Task: estimate the r²SCAN+rVV10 result for an F atom (bonded to Si of the surface; one of 2 alike) of reacted F2 (split into 2 × F (on Si)) on clean Si(100)-p(2×2) with buckled dimers (surface coverage 0.85 nm⁻²) (remark: other products may be lower).
Answer: r(F_ads–Si_surf) 1.61 Å and height h above the top non-H atom of the adsorbate-free slab 1.2 Å

Q: What does r²SCAN+rVV10 give for an F atom (bonded to Si of the surface; accepting an H bond from F) of reacted XeF2 (split into Xe (with no bond to the surface), HF (with H from the slab, with no bond to the surface) and F (on Si)) on H/4H-SiC(0001) (1 ML, atop Si) (surface coverage 1.02 nm⁻²) (remark: other products may be lower)?
A: The r(F_ads–Si_surf) is 1.62 Å, the H···acceptor distance of the hydrogen bond accepted from F is 1.79 Å and the height h above the top non-H atom of the adsorbate-free slab is 1.6 Å.

Task: estimate the HSE06 at r²SCAN's lattice result for F on O's site next to a vacancy of Hf in HfSiO4 (space group I41/amd) (charge -3, Cs symmetry).
Answer: F–Si bond length at the defect 1.612 Å

Task: estimate the HSE06 at r²SCAN's lattice result for the complex formed by a fluorine atom occupying an oxygen lattice site and a germanium atom occupying a silicon lattice site (FO–GeSi) in α-quartz silicon(IV) oxide (space group P3221, #154) (C1 geometry, q = 0).
Answer: F–Si bond length at the defect 1.570 Å